Simulation summary

Q: What does RPBE give for N$_\text{i}$ in Rh$_{2}$Si (Pnma, no. 62) (remark: not checked against measurements)?
A: The formation energy relative to that of N's most stable site (extreme Rh-rich limit, where a native defect costs no energy) is 1.21 eV, the formation energy relative to that of N's most stable site (extreme Si-rich limit, where a native defect costs no energy) is 0.24 eV and the formation energy relative to that of N's most stable site (chemical potentials midway between their two extremes) is 0.00 eV.

Task: estimate the LAK on r2SCAN geometries result for an O atom (bonded to 1 In and 2 Ga; 3.41 Å from the defect) at an O vacancy holding one H (charge +1; as H on metal; the missing O was bonded to 1 In, 1 Ga and 2 Zn; nearest metals Ga at 1.9 Å, Zn at 2.0 Å, In at 2.1 Å, Zn at 2.6 Å and Ga at 3.5 Å) in a-InGaZnO$_{4}$ model prepared by cooling at 270 K/ps (remark: such values missed their lab check; a learned potential made the glass).
Answer: quadrupole coupling C_Q of ¹⁷O 4.81 MHz

Task: estimate the PBEsol ΔSCF on r2SCAN+rVV10 geometries result for an O atom (bonded to C and Al, and to Ir of the surface) of intact adsorbed AlMe2(OiPr) on p(2×2)-O/Ir(111) (0.25 ML, fcc hollow) (surface coverage 0.98 nm⁻²) (remark: not checked against measurements; at best metastable, as a reacted form is lower).
Answer: core-level O 1s binding-energy shift (relative to O bonded to C and Al in gaseous AlMe2(OiPr), after adding the adsorbate-free surface's work function) -0.42 eV

Task: estimate the r2SCAN+rVV10 result for SF$_{6}$ on rutile-phase SnO$_{2}$(110) bearing 4.7 singly coordinated OH and 4.7 bridging OH per nm² (molecular adsorbate, areal density 0.78 nm⁻²).
Answer: shortest nonbonded distance from adsorbate F to surface H 2.48 Å and largest change in S-F bond length on adsorption 0.002 Å